platinum dialuminide (space group Fm-3m, No. 225), P trapped at a vacancy of Al, P next to 4 Pt and 6 Al
functional: DFT-r2SCAN
P Bader charge: -0.20 e
Bader atomic volume of phosphorus: 17.4 Å³

TiAlN2 (space group I41/amd, No. 141), P trapped at a vacancy of N, P next to 3 Al and 3 Ti
functional: DFT-r2SCAN
P Bader charge: -1.92 e
Bader atomic volume of phosphorus: 17.6 Å³

titanium trialuminide (space group I4/mmm, No. 139), P trapped at a vacancy of Ti, P next to 3 Ti and 9 Al, one Al atom moved from its own site to a site of Ti
functional: DFT-r2SCAN
P Bader charge: -1.69 e
Bader atomic volume of phosphorus: 21.5 Å³

zinc blende gallium phosphide (space group F-43m, No. 216), pair made of a missing gallium atom and a magnesium dopant on a gallium site, charge -2
functional: DFT-r2SCAN
P Bader charge (one atom, 1.5 Å from the defect center): -0.69 e
P Bader charge averaged over 2 atoms located 2.8 Å from the center of the defect: -0.73 e
P Bader charge averaged over 2 atoms located 3.2 Å from the center of the defect: -1.06 e
Ga Bader charge averaged over 2 atoms located 3.3 Å from the center of the defect: 0.75 e
Ga Bader charge averaged over 2 atoms located 3.4 Å from the center of the defect: 0.78 e
P Bader charge (one atom, 3.4 Å from the defect center): -0.51 e

zinc blende indium phosphide (space group F-43m, No. 216), pair made of antisite phosphorus on the indium sublattice and a carbon dopant on a phosphorus site, charge -1
functional: DFT-r2SCAN
P Bader charge (one atom, 0.9 Å from the defect center): 0.88 e
In Bader charge averaged over 3 atoms located 2.8 Å from the center of the defect: 0.90 e
P Bader charge averaged over 3 atoms located 3.2 Å from the center of the defect: -0.68 e
P Bader charge averaged over 6 atoms located 4.2 Å from the center of the defect: -0.83 e
In Bader charge averaged over 6 atoms located 4.4 Å from the center of the defect: 0.81 e
P Bader charge averaged over 2 atoms located 4.9 Å from the center of the defect: -0.83 e

zinc sulfide (space group F-43m, No. 216), P on S's site at the intrinsic stacking fault on (111), charge -1
functional: DFT-r2SCAN
Bader charge of P at the site nearest the fault plane: -0.93 e
d_min(P–X) at the site nearest the fault plane, X = any neighboring atom: 2.266 angstrom
Bader charge on P in the bulk-like region far from the fault: -0.92 e
shortest bond length of P in the bulk-like region away from the fault: 2.262 angstrom